Simulation summary

formula, space group, theory, result
calcite-type cadmium carbonate, -, mBJ, directional harmonic mean hole mass ⟨1/mh*⟩⁻¹ 1.991 m₀
Ga3AlIn2N6, P31m, optB88-vdW, directional harmonic mean hole mass ⟨1/mh*⟩⁻¹ 0.398 m₀
MoSeTe, P6_3mc, DFT (r2SCAN), directional harmonic mean hole mass ⟨1/mh*⟩⁻¹ 0.993 m₀
Hg2InGa3Se8, C2, DFT (r2SCAN), "directional harmonic mean hole mass ⟨1/mh*⟩⁻¹ 0.293 m₀; energy of mixing ΔE_mix (reference states: HgIn2Se4 and HgGa2Se4, both in space group I-4) 4.150 meV per atom"